Simulation summary

PBE run on Lu7Pd2Te2 (Imm2) finished: theoretical energy gap = 0.00 eV